* α-cristobalite SiO2(101) with 2.4 OSiMe3 and 2.4 OH per nm², surface O atom (bonded to Si, and to Si of the adsorbate; 3.3 Å below the adsorbate-free surface's top heavy atom) beside the adsorbed product of the step O-H* + SiMe3(NMe2) → O-SiMe3* + HNMe2, coverage 0.61 per nm²: HSE06 ΔSCF on r2SCAN+rVV10 geometries (remark: its lab check passed, but had no case like this; one of several forms of this termination; the product may have lower forms) O 1s binding energy (referenced to the vacuum level of the adsorbate-free surface, calibrated to one measured line) 536.60 eV, ΔEB(O 1s) relative to the substrate line -0.63 eV
* bare Si(100), with buckled dimers (p(2×2)), C atom (bonded to 2 H, N and C; one of 2 alike) of intact adsorbed HNEt2, coverage 0.85 per nm²: r2SCAN on r2SCAN+rVV10 geometries initial-state Bader charge of C (no core hole) 0.26 e, Bader charge of C with the core hole (hole charge included) -0.81 e, Bader electron gain ΔN of the adsorbate in response to core ionization (overestimates the transferred charge) 0.18